Simulation summary

PET-OMat-S (machine-learned potential) predicts that ZrNbCN (P3m1, no. 156) has a shear modulus (Hill average) of 127.3 GPa, a Young's modulus (Hill average) of 325.5 GPa, an elastic constant C11 of 446.4 GPa, an elastic constant C12 of 140.8 GPa, an elastic constant C13 of 132.1 GPa and an elastic constant C33 of 497.5 GPa. MACE-MPA-0 (machine-learned potential) gives 2H-CuGaO2 (P63/mmc) a shear modulus (Hill average) of 50.70 GPa, a Young's modulus (Hill average) of 134.7 GPa, an elastic constant C11 of 190.6 GPa, an elastic constant C12 of 69.20 GPa, an elastic constant C13 of 82.58 GPa and an elastic constant C33 of 394.6 GPa. PET-OMat-S (machine-learned potential) gives GaY4N5 (R3m, no. 160) a shear modulus (Hill average) of 31.60 GPa, a Young's modulus (Hill average) of 86.57 GPa, an elastic constant C11 of 163.4 GPa, an elastic constant C12 of 88.17 GPa, an elastic constant C13 of 73.67 GPa and an elastic constant C33 of 200.6 GPa. SevenNet-l3i5 (machine-learned potential) gives kesterite Cu2HgSnSe4 a shear modulus (Hill average) of 16.00 GPa, a Young's modulus (Hill average) of 43.63 GPa, an elastic constant C11 of 66.68 GPa, an elastic constant C12 of 46.74 GPa, an elastic constant C13 of 46.61 GPa and an elastic constant C33 of 65.75 GPa.